1. InGaZnO4 (amorphous), O atom (bonded to 2 Ga and 2 Zn; 3.80 Å from the defect) at an O vacancy (charge 0; the missing O was bonded to 1 In, 2 Ga and 1 Zn; nearest metals Ga at 1.5 Å, Ga at 1.7 Å, Zn at 2.2 Å, In at 2.4 Å and Ga at 3.5 Å): r2SCAN meta-GGA (remark: not checked against measurements; a learned potential made the glass; with the core hole its sign may differ) initial-state chemical shift of the O 1s binding energy from its mean in the defect-free film 0.69 eV, initial-state O 1s core-level binding energy shift relative to the same atom in the defect-free structure 0.12 eV
2. CH2C(O)O adsorbed on Cu(111): r2SCAN+rVV10//rev-vdW-DF2 (remark: the same calculation in rev-vdW-DF2 missed its lab check) formation energy taking CH4(g), H2O(g) and H2(g) as reference states 3.00 eV
3. (0001) LaF3, ligand transfer F* + Hacac → acac* + HF, which hands acac to a top La atom (originally bonded to 9 F), 1.33 nm² cell: r2SCAN+rVV10 (remark: other bonds change too) difference in zero-point energy between the transition state and the adsorbed state (TS minus adsorbed) -0.08 eV, zero-point energy correction to the transition-state energy, relative to the separated reactants -0.01 eV
4. bare RuAl(110), surface Ru atom (bonded to 6 Al and 4 Ru, and to Sn of the adsorbate; level with the adsorbate-free surface's top heavy atom) beside reacted Sn(NMe2)4 (split into C6H18N3Sn (on Al and Ru) and C2H6N (on Al and Ru)), coverage 1.00 per nm²: r2SCAN ΔSCF on r2SCAN+rVV10 geometries (remark: its lab check passed, but had no case like this; its calibration, in a metal, may not carry over; other products may be lower) binding energy of the Ru 3d5/2 photoemission line (zero at the Fermi level, calibrated using one measured line) 278.80 eV
5. clean W(110) surface, tetrakis(dimethylamido)molybdenum adsorbed on a full inhibitor layer of butanethiol (bound by BuSH → C4H9* + S* + ½ H2; 2.7 per nm²), 1.48 nm² cell: r2SCAN+rVV10 closest H···H contact between the adsorbed molecule and the inhibitor layer 2.14 Å, vertical distance of the precursor's Mo above the undisturbed layer's highest heavy atom 2.4 Å, adsorbate net charge from Bader analysis 0.20 e
6. freestanding (100)-oriented cubic fluorite CeO2 (Fm-3m) film 6 cation layers thick, with 2 H2O taken up on each face per 29 Å² cell: r2SCAN on r2SCAN+rVV10 geometries (remark: not checked against measurements; sensitive to the arrangement of H) abs(E_vac(top face) − E_vac(bottom face)) 0.00 eV
7. In-Ga-Zn oxide (amorphous, 4:2:3 metal atomic ratio), In atom (bonded to 5 O; to 6 O without the defect; 2.46 Å from the defect) at an O vacancy (charge +2; the missing O was bonded to 2 In and 2 Zn; nearest metals Zn at 2.3 Å, In at 2.5 Å, Zn at 2.6 Å, In at 3.1 Å and In at 3.3 Å): LAK on r2SCAN geometries (remark: such values missed their lab check, which had only other elements; a learned potential made the glass) indium-115 quadrupolar coupling C_Q 315 MHz
8. an isolated pair of neutral Ca and Br atoms, lowest electronic state found, head-on collision, by centre-of-mass energy: scalar-relativistic Hartree-Fock (remark: not checked against measurements) distance of closest approach r_0 at E = 1000 eV 0.541 Å, distance of closest approach r_0 at E = 3000 eV 0.3717 Å
9. elemental silicon-I, Sn_Si-C_i, charge +1, spin 1/2, about Cs symmetry, nucleus: Si with 4 Si at 2.33 to 2.36 Å, 3.2 Å from the atom with the most spin, mean of 2 alike: HSE06 hybrid DFT (remark: sensitive to the k-mesh; rough, as it's sensitive to the k-mesh; the isotropic part lacks core polarization) weakest principal silicon-29 hyperfine coupling -25.3 MHz, ²⁹Si principal hyperfine coupling constant (intermediate in magnitude) -26.1 MHz, largest-magnitude principal value of the ²⁹Si hyperfine tensor -41.3 MHz
10. XeF2 adsorbed on a free monolayer of h-BN, coverage 0.74 per nm², intact: r2SCAN+rVV10 (remark: at best metastable, as a reacted form is lower in r2SCAN+rVV10) surface deformation energy 0.00 eV, molecular deformation energy on adsorption 0.00 eV, interaction energy of adsorbate and substrate frozen in their adsorbed geometries -0.27 eV, nonlocal dispersion contribution to the adsorption energy -0.17 eV, ΔZPE_ads 0.01 eV, largest harmonic wavenumber of the adsorbed species 538 1/cm
11. NH2/NH-terminated amorphous Si3N4 (4.3 NH2/nm², 4.3 NH/nm²), reaction N-H* + HfCl4 → N-HfCl3* + HCl at a full inhibitor layer of benzotriazole (bound by benzotriazole + NH2* → C6H4N3* + NH3; 3.4 per nm²), less one molecule per cell,, 1.16 nm² cell, gas at 10 Pa: transition-state theory on r2SCAN+rVV10 (remark: not checked against measurements; from a constrained structure, not a true saddle; its edge-sharing tetrahedra may be unusually reactive; one patch of a glass that a learned potential made; the slab has a lower form; with estimated vibrations) log10 of the site-normalised net rate (s⁻¹) at 150 °C, parallel reactions not considered -2.6, log10 of the site-normalised net rate (s⁻¹) at 250 °C, parallel reactions not considered -1.2, log10 of the site-normalised net rate (s⁻¹) at 350 °C, parallel reactions not considered -1.1
12. dissociation of adsorbed CH2CHCH into CHCHCH* and H* on Si-terminated TaSi2(10-12): harmonic transition-state theory on optB88-vdW//rev-vdW-DF2 (remark: the same calculation in rev-vdW-DF2 missed its lab check on barriers) log10(k_1/s⁻¹), forward step, T = 200 °C 6.7, log10(k_1/s⁻¹), forward step, T = 300 °C 7.8, log10(k_1/s⁻¹), forward step, T = 400 °C 8.5, log10(k_rev/s⁻¹) at 300 °C, per site at unit coverages 3.5
13. the reaction CH3CH2CH2* → CH3CH2CH* + H* on Pt(111): optB88-vdW//rev-vdW-DF2 (remark: not checked against measurements) reaction energy for separately adsorbed reactants and products 0.08 eV
14. HCl on the Ti-ended clean TiN(111) slab, coverage 1.08 per nm², reacted: split into Cl (on Ti) and H (on Ti), 1 Cl-H bond opened: r2SCAN+rVV10 (remark: this method missed its lab check; the slab's magnetism is unchecked; the slab's magnetism is probably much exaggerated; other products may be lower) reactive adsorption energy from the gas (negative if exothermic) -4.48 eV
15. 180°-twisted SnS2 bilayer shifted halfway from AbC AcB to AbC BaC stacking, under a vertical pressure of 8 GPa, sites lettered from the bottom, anions in capitals: optB86b-vdW (remark: not checked against measurements; sensitive to the choice of valence shells) relative energy (enthalpy) vs. AbC AcB stacking 91.52 meV per unit cell, interlayer distance between facing atomic planes 2.413 Å
16. polar orthorhombic (Pca21) Hf0.5Zr0.5O2 with La on 12.5% of the cation sites, Ge on 6.25% of the cation sites and compensating vacancies on 3.12% of the O sites, stress-free, one quasi-random Hf13Zr13La4Ge2O62 cell: HSE06 hybrid DFT (remark: not checked against measurements; the polar phase is strongly distorted) ⟨ε_∞⟩ 4.39
17. rhombohedral InGaZnO4 (R3m) with Ti substituting for 11.1% of the Ga (1.4×10²¹ dopants per cm³), crystal with Ga and Zn in separate layers, periodic array of neutral dopants, at the undoped r2SCAN lattice, no spin-orbit coupling: LAK on r2SCAN geometries (remark: not checked against measurements) Fermi energy measured from the bottom of the conduction band in the dopant-free host with as many added electrons and a uniform neutralizing background 1.312 eV
18. reaction Ru(dmpd)* → Ru(CH3C(CH)CHC(CH2)CH3)* + H* on Ru(10-15), dmpd: 2,4-dimethylpentadienyl: rev-vdW-DF2 (remark: this method puts whole depositions too far uphill) reaction energy for separately adsorbed reactants and products -0.47 eV
19. substrate-free ZrO2 film 10 cation layers thick, cut parallel to the (100) plane of the tetragonal P42/nmc crystal, indexed on a 3.6 × 3.6 × 5.2 Å cell, bare: one-shot HSE06 on r2SCAN+rVV10 orbitals and geometries (remark: not checked against measurements; it may have no barrier to the lower form; only metastable; the k-mesh can miss a band edge) ionisation potential averaged over the two faces 6.92 eV, depth of the conduction band minimum below the vacuum level, averaged over both faces 2.15 eV, calculated energy band gap (counting any surface states) 4.8 eV
20. cobalt-doped Hf0.5Zr0.5O2 in the polar Pca2_1 phase, Co on 6.25% of cation sites with compensating V_O on 3.12% of O sites, stress-free, one quasi-random Hf15Zr15Co2O62 cell, lowest unconstrained path found for polarization reversal in 32 formula units: r2SCAN+rVV10 (remark: not checked against measurements) ferroelectric switching barrier 25.5 meV per formula unit
21. AlIr [No. 221], freestanding 0.42-nm-thick (110)-oriented thin film, 2 atomic layers, 300 K, current along [1-10]: r2SCAN meta-GGA (remark: not checked against measurements) conductance per unit width in the ballistic limit 7.44 G₀/nm, ballistic conductance per unit area 1.36 ×10¹⁵ S/m², ballistic conductance per unit area relative to bulk 4.45, σ/σ_bulk (same constant τ) 3.53
22. sandwich of m-phase HfO2(010) between molybdenum (110) slabs (oxygen content raised by 5.6 atoms per nm²), O atom (bonded to 4 Hf at 2.12 to 2.24 Å; 4.3 Å into the monoclinic HfO2(010) from the electrode's outer plane) in a stack: PBEsol ΔSCF on r2SCAN geometries (remark: atoms' shifts narrowly missed their lab check; one small model of the interface; the oxide's binding energies are probably too high) oxygen 1s photoelectron binding energy E_b below the Fermi level, calibrated to one experimental reference line 531.25 eV
23. product-complex minimum on the gas-phase potential energy surface for MoOF4 + HOSiH2OSiH2OH → MoO(OSiH2OSiH2OH)F3 + HF, singlet; second reactant: a molecular model of a pair of neighbouring silanols; surface modeled: silica: ωB97M-V//ωB97X-D3(BJ) (remark: not checked against measurements) ΔH(298 K) relative to separated reactants -81.5 kJ/mol
24. cubic boron monophosphide, F_P center: DD-RSH-CAM d_min(F–B), q = +1 1.42 Å, off-center displacement of F (charge state +1) 0.56 Å, d_min(F–B), q = 0 1.38 Å, off-center displacement of F (charge state 0) 0.63 Å, d_min(F–B), q = -1 1.39 Å, off-center displacement of F (charge state -1) 0.62 Å
25. Ta(NtBu)(NEt2)3 adsorbed on hydroxylated monoclinic HfO2(-111), with 2.3 terminal OH and 2.3 bridging OH per nm², coverage 0.57 per nm², reacted: TaC16H40N4 (with H from the surface, on O): RPBE-D3//r2SCAN+rVV10 (remark: not checked against measurements; other products may be lower) reactive adsorption energy from the gas (negative if exothermic) -1.73 eV
26. In-Ga-Zn oxide (amorphous, 3:1:2 metal atomic ratio), O atom (bonded to 3 In and 1 Ga; 3.76 Å from the defect) at an O vacancy (charge +2; the missing O was bonded to 2 In, 1 Ga and 1 Zn; nearest metals In at 2.1 Å, In at 2.3 Å, Ga at 2.4 Å, Zn at 2.9 Å and Ga at 3.3 Å): r2SCAN meta-GGA (remark: not checked against measurements; a learned potential made the glass; includes a lasting rearrangement of the glass; without the cell's charged background, about 0.2 eV higher per unit of positive charge; with the core hole its sign may differ) initial-state chemical shift of the O 1s binding energy from its mean in the defect-free film 0.18 eV, initial-state O 1s core-level binding energy shift relative to the same atom in the defect-free structure -0.27 eV
27. Pt2Si [I4/mmm], interstitial Cl: r2SCAN meta-GGA (remark: a host atom left its site as it relaxed; may depend on the cell's size) relaxation volume V_rel calculated with a supercell of 216 lattice sites 25.1 Å^3, minimum interatomic distance between the defect atom and Si 2.14 Å, QTAIM charge of the Cl defect atom -0.62 e
28. wurtzite AlN with Sr on 8.33% of the cation sites and Ge on 8.33% of the cation sites, stress-free, one quasi-random Al40Sr4Ge4N48 cell: r2SCAN meta-GGA (remark: not checked against measurements) unit-cell edge length a 3.176 Å, c 5.108 Å
29. gaseous WO2(OiPr)2, name: diisopropoxodioxotungsten: r2SCAN-D4//ωB97X-D3(BJ) (remark: not checked against measurements) VIE 9.66 eV, AIE 9.50 eV, electron affinity E(optimized neutral) − E(optimized anion) 0.70 eV, negative-ion vertical detachment energy 1.94 eV
30. gaseous Te(vinyl), name: vinyltellurium: ωB97M-V//ωB97X-D3(BJ) (remark: not checked against measurements) VIE 8.29 eV, AIE 8.27 eV, vertical electron affinity (VEA) 1.82 eV, electron affinity E(optimized neutral) − E(optimized anion) 1.89 eV, negative-ion vertical detachment energy 1.88 eV
31. [MoF5(OH)]²⁻ dianion in the aqueous phase, octahedral, triplet: ωB97M-V/SMD//B3LYP-D4 with no outer waters IAO-derived charge on the molybdenum atom 1.86 e, mean IAO partial charge on the F ligands -0.67 e, OH ligand charge (IAO) -0.48 e, intrinsic atomic orbital (IAO) charge of the most positive hydrogen 0.387 e, spin population at the Mo center 1.80
32. a 2-atom Ir cluster on α-cristobalite SiO2(101) with 4.9 F per nm², lowest form found, unreacted with the surface: r2SCAN+rVV10 (remark: this method missed its lab check; an atom lies within the surface; rests on an intact structure that is metastable against reacting with the surface) per-atom dissociation energy of the supported cluster into isolated adatoms 1.67 eV, E_detach (one atom to an isolated adatom) 3.33 eV